Simulation summary

Within DFT (r2SCAN), Ca2TiSn2O8 (calcium titanium tin oxide) (space group #12) is found to have an electron–LO-phonon coupling constant αe of 2.37, an electron polaron binding energy Ep of 172 meV, an e⁻ polaron eff. mass of 1.1 m0 and an average LO phonon energy of 71 meV.